When an O atom (bonded to 1 Al at 1.70 Å and 1 Hf at 1.90 Å with an angle of 147°; 1.5 Å from the defect's centre; 0.4 Å into the amorphous Al2O3 from the interface) at an O vacancy (charge +2; 0.5 Å into the amorphous Al2O3 from the interface) in a stack of amorphous HfO2 on amorphous Al2O3 is calculated with HSE06 ΔSCF (remark: atoms' shifts narrowly missed their lab check; one small model of the interface; includes a wider rearrangement of the stack; the band offset between the layers probably has the wrong sign), the core-level O 1s binding-energy shift (relative to the mean line inside the amorphous HfO2 without the defect) is 0.50 eV. We ran LAK ΔSCF on r2SCAN geometries on an O atom (neighbours Ga at 1.87 Å (which has 5 O), Zn at 2.05 Å (4 O), In at 2.14 Å (6 O), Zn at 2.17 Å (5 O); 3.65 Å from the defect) at interstitial H (charge -1; as H on metal; nearest metals In at 1.9 Å, Zn at 1.9 Å, Zn at 2.5 Å, In at 3.2 Å and In at 3.3 Å) in amorphous InGaZnO$_{4}$ cooled from the melt at 3 K/ps (remark: not checked against measurements; a learned potential made the glass; usually not the lowest form at this charge; includes a lasting rearrangement of the glass; without the cell's charged background, about 0.2 eV higher per unit of positive charge) and found that its core-level O 1s binding-energy shift (relative to its element's mean in the defect-free film) is -0.85 eV. We ran LAK ΔSCF on r2SCAN geometries on an O atom (neighbours Ga at 1.86 Å (which has 4 O), In at 2.13 Å (5 O), In at 2.21 Å (5 O); 2.43 Å from the defect) at an O vacancy (charge +2; the missing O was bonded to 3 In and 1 Ga; nearest metals In at 2.2 Å, Ga at 2.3 Å, In at 2.3 Å, In at 2.8 Å and Ga at 3.1 Å) in indium gallium oxide (amorphous, 3 In per 1 Ga) (remark: not checked against measurements; a learned potential made the glass; without the cell's charged background, about 0.2 eV higher per unit of positive charge) and found that its core-level O 1s binding-energy shift (relative to its element's mean in the defect-free film) is 0.63 eV. When an O atom (in CO; bonded to C, and to Mo of the surface) of reacted COS (split into CO (on Mo) and S (on Mo)) on clean Mo(110) (surface coverage 0.89 nm⁻²) is calculated with PBEsol ΔSCF on r2SCAN+rVV10 geometries (remark: not checked against measurements; other products may be lower), the core-level O 1s binding-energy shift (relative to O bonded to C in gaseous COS, after adding the adsorbate-free surface's work function) is -4.58 eV.